| Formula | Symmetry | Case | Functional | Remark | Result |
|---|---|---|---|---|---|
| CsRbMg₂Sb₂ | P4mm | - | PBEsol | - | elastic stiffness constant C13 12.02 GPa; elastic stiffness constant C33 26.40 GPa; elastic stiffness constant C44 8.40 GPa; νH 0.241; polycrystalline longitudinal sound velocity 3.011 km/s; aggregate shear-wave velocity VS 1.758 km/s |
| Ba₂ScO₃F | P4/nmm | - | vdW-DF-C09 | - | volume 16 Å³ per atom |
| BeS | P3̄m1 | fixed BeSe cell | HSE06+D3 | without LO-TO splitting | highest Γ-point phonon frequency 545 cm^-1 |
| Na₃In₃SeS₅ | P31m | under 1.5 GPa | LDA | - | calculated lowest direct bandgap 1.676 eV |